Within r²SCAN, a near-interface Si dangling bond with three O back-bonds at SiO₂/Si-strained Si₀.₇₅Ge₀.₂₅(001) (3.6 Å into the amorphous SiO2 from interface 2, total charge 0, reaction: Si-H + HF → Si-F + H2) (remark: one path at one site in one model; the products have a lower arrangement; not checked against measurements) is found to have an energy of the final state with respect to the neutral passivated site alone and a free HF molecule of -1.41 eV.